* ZnS (P63mc), wurtzite structure, in shear on (0001) along [1-100], other stresses relaxed: r2SCAN (remark: not checked against measurements) engineering shear strain at peak shear stress 30.2 %
* RuO<sub>2</sub> (#136), rutile-type, (001)[010] shear, all other stress components relaxed: PBEsol (remark: not checked against measurements) engineering shear strain at peak shear stress 31.5 %